Calculated properties

When unstrained CdS (β, zincblende, F-43m) is measured, the band gap is 2.5 eV. With HSE, we obtain for zinc-blende CdS (F4̄3m) (sheared by +4.5% between the [001] and [110] axes) a theoretical E_g (direct) of 2.033 eV.